[r2SCAN+U shifted to the HSE06 gap] triclinic CrO6ScV2 [P1]: onset of direct absorption at 1 per μm = 2.84 eV, calculated onset above band gap = 0.04 eV, onset of direct absorption at 10 per μm = 2.86 eV, direct absorption at 589 nm = 0.00 per μm, efficiency of an ideal solar cell 0.5 μm thick by direct absorption = 6.1 %
[r2SCAN+rVV10 shifted to the HSE06 gap] monoclinic GeO4SbTl [P21/m]: onset of direct absorption at 1 per μm = 4.02 eV, calculated onset above band gap = 0.25 eV, onset of direct absorption at 10 per μm = 4.24 eV, direct absorption at 589 nm = 0.00 per μm, efficiency of an ideal solar cell 0.5 μm thick by direct absorption = 0.0 %
[r2SCAN+rVV10 shifted to the HSE06 gap] orthorhombic Ag2I4KNa [I222]: onset of direct absorption at 1 per μm = 3.50 eV, calculated onset above band gap = 0.94 eV, onset of direct absorption at 10 per μm = 3.92 eV, direct absorption at 589 nm = 0.00 per μm, efficiency of an ideal solar cell 0.5 μm thick by direct absorption = 0.9 %
[r2SCAN+rVV10 shifted to the HSE06 gap] Na2Pd(OH)6 [P-3]: onset of direct absorption at 1 per μm = 4.23 eV, calculated onset above band gap = 0.32 eV, onset of direct absorption at 10 per μm = 4.46 eV, direct absorption at 589 nm = 0.00 per μm, efficiency of an ideal solar cell 0.5 μm thick by direct absorption = 0.0 %